Q: What does DD-RSH-CAM with spin-orbit coupling give for rock salt RbI in No. 225?
A: The computed bandgap is 6.4 eV.
Measurements on it find a band gap of 6.1 eV (rocksalt).

Q: What does DFT (r2SCAN) give for SrNi2Sb2 in I4/mmm?
A: The E_f is -0.6 eV/atom.

Task: estimate the DFT (r2SCAN) result for DyPtSi in No. 62.
Answer: plasma energy ħω_p (r2SCAN) 4.17 eV, r2SCAN resistivity of a square wire of width 8 nm at 300 K 34.4 uOhm cm, Ziman resistivity ρ_e-ph at T = 77 K (r²SCAN) 6.28 uOhm cm, Drude relaxation time at 300 K (r2SCAN) 8.2 fs, phonon-limited temperature coefficient of resistivity α (300 K) 0.357 % per K and resistivity anisotropy ρ_max/ρ_min (r2SCAN) 2.20

Task: estimate the Boltzmann equation in r2SCAN, with Te's mass set to 18 result for Sc2GeTe in No. 166 (temperature: 300, mass of: Te, mass: 18.0) (remark: without scattering by electrons; metallic, and in good metals electrons carry most of the heat; the lattice part leaves out scattering by electrons, so may be too high).
Answer: b-axis lattice thermal conductivity at 300 K (BTE, r2SCAN) with the atomic mass of one element changed 12.98 W m⁻¹ K⁻¹ and κ_L along c at 300 K (r2SCAN BTE, mass of one atomic species changed) 10.02 W m⁻¹ K⁻¹